{"compound": "methylated amorphous SiO₂ with 2.8 Si-CH₃/nm² and 1.4 OH/nm² (model of SiOCH)", "system": "reaction O-H* + Si(nBu)(OH)3 → O-Si(nBu)(OH)2* + H2O (Si(nBu)(OH)3 = butyltrihydroxysilane), 1.45 nm² cell", "method": "r2SCAN+rVV10", "remark": "one patch of a glass that a learned potential made; the slab may have a lower form", "Si–O bond length of the newly formed bond in the product [Å]": 1.64}